First-principles data

| Formula | Symmetry | Functional | Volume [Å³ per atom] |
|---|---|---|---|
| PtCu | Pm-3m, cubic | DFT (PBEsol) | 13 |
| NiAl6 | Cmcm, orthorhombic | EAM (force field) | 17 |
| CaMnFeBi2 | I-4m2, tetragonal | PET-OMat-S (machine-learned potential) | 24 |
| HfSi3O8 | Immm | SevenNet-l3i5 (machine-learned potential) | 9 |